Calculated properties

Crystal	System	Theory	Remark	ΔE_seg, most stable site, referenced to the like site in bulk CuAl2 (negative for binding) [eV]
Sn substituting for Al at the (112)[1-10] symmetric tilt grain boundary in θ-CuAl2	1.21 solutes per nm² of boundary	GGA-PBEsol	not checked against measurements; may include another fault beside the boundary; a lower structure may exist	-0.22